First-principles data

Formula  Space group  Method  Result
CoNiCuS4  No. 74  r²SCAN  Co–S nearest-neighbor distance 2.25 Å; Cu–S nearest-neighbor distance 2.25 Å; Ni–S nearest-neighbor distance 2.27 Å
Sr2Au3Ga4Si2  Cmmm  r²SCAN  Si–Si nearest-neighbor distance 2.45 Å; Au–Si nearest-neighbor distance 2.46 Å; Au–Ga nearest-neighbor distance 2.61 Å; Sr–Au nearest-neighbor distance 3.31 Å
V6NiPt  Pm-3  r²SCAN  V–V nearest-neighbor distance 2.31 Å; V–Ni nearest-neighbor distance 2.63 Å; V–Pt nearest-neighbor distance 2.65 Å
Er5Si3  No. 193  r²SCAN  Er–Si nearest-neighbor distance 2.87 Å
Cu3Sr2O2Se2  No. 139  r²SCAN  Cu–O nearest-neighbor distance 1.98 Å; Cu–Se nearest-neighbor distance 2.50 Å; Sr–O nearest-neighbor distance 2.58 Å
TaBiSr2O6  No. 99  r²SCAN  Ta–O nearest-neighbor distance 1.85 Å; Bi–O nearest-neighbor distance 2.22 Å; Sr–O nearest-neighbor distance 2.56 Å
ordered Sc3PTe1.5Se0.5  No. 12  r²SCAN  Sc–P nearest-neighbor distance 2.57 Å; Sc–Se nearest-neighbor distance 2.73 Å; Sc–Te nearest-neighbor distance 2.92 Å
InPd8P2  No. 12  r²SCAN  Pd–P nearest-neighbor distance 2.32 Å; Pd–In nearest-neighbor distance 2.70 Å
Ca6IrSb2  P-62m  r²SCAN+rVV10  Ca–Ir nearest-neighbor distance 2.98 Å; Ca–Sb nearest-neighbor distance 3.17 Å
Zn4Ag2Cu  No. 12  r²SCAN  Cu–Zn nearest-neighbor distance 2.53 Å; Cu–Ag nearest-neighbor distance 2.68 Å
In2TiZr2  No. 12  r²SCAN  Ti–In nearest-neighbor distance 2.95 Å; Zr–Ti nearest-neighbor distance 3.00 Å
Ti3Sb  No. 140  r²SCAN  Ti–Ti nearest-neighbor distance 2.62 Å; Ti–Sb nearest-neighbor distance 2.75 Å
Mn6LaAs4  No. 187  r²SCAN  Mn–As nearest-neighbor distance 2.55 Å; La–As nearest-neighbor distance 3.07 Å
C12H28Cl2CuN4O2  No. 2  r²SCAN+rVV10  N–H nearest-neighbor distance 1.02 Å; H–C nearest-neighbor distance 1.09 Å; C–O nearest-neighbor distance 1.43 Å; N–C nearest-neighbor distance 1.46 Å; N–Cu nearest-neighbor distance 1.97 Å; Cu–Cl nearest-neighbor distance 2.38 Å
PuCoPbO6  No. 163  r²SCAN+U  Co–O nearest-neighbor distance 1.92 Å; Pu–O nearest-neighbor distance 2.01 Å; Pb–O nearest-neighbor distance 2.51 Å
K2CuSi4O10  P21/m  r²SCAN+U  Si–O nearest-neighbor distance 1.58 Å; Cu–O nearest-neighbor distance 1.93 Å; K–O nearest-neighbor distance 2.69 Å
Ga3FeLa2  No. 194  r²SCAN  Fe–Ga nearest-neighbor distance 2.66 Å; La–Ga nearest-neighbor distance 3.18 Å
Am2ZrTiO6  I4/m  r²SCAN+U  Ti–O nearest-neighbor distance 1.99 Å; Zr–O nearest-neighbor distance 2.09 Å; Am–O nearest-neighbor distance 2.55 Å
Ca3MgBr6Cl2  C2/m  r²SCAN+rVV10  Mg–Br nearest-neighbor distance 2.66 Å; Ca–Cl nearest-neighbor distance 2.75 Å
IrO2H5Cl6  No. 15  r²SCAN+rVV10  O–H nearest-neighbor distance 0.98 Å; H–Cl nearest-neighbor distance 2.20 Å; Ir–Cl nearest-neighbor distance 2.27 Å
C15H13Cl3EuN3O  No. 2  r²SCAN+rVV10  H–O nearest-neighbor distance 0.98 Å; H–C nearest-neighbor distance 1.08 Å; N–C nearest-neighbor distance 1.34 Å; H–Cl nearest-neighbor distance 2.19 Å; Eu–O nearest-neighbor distance 2.48 Å
TlBa2SbS5  Cmc21  r²SCAN+rVV10  Sb–S nearest-neighbor distance 2.46 Å; Tl–S nearest-neighbor distance 2.49 Å; Ba–S nearest-neighbor distance 3.13 Å
ordered Ba1.5Sr0.5BeO3  No. 164  r²SCAN  Be–O nearest-neighbor distance 1.53 Å; Sr–O nearest-neighbor distance 2.43 Å; Ba–O nearest-neighbor distance 2.67 Å
Heusler InZrNi2  No. 225  r²SCAN  Ni–In nearest-neighbor distance 2.71 Å; Ni–Zr nearest-neighbor distance 2.71 Å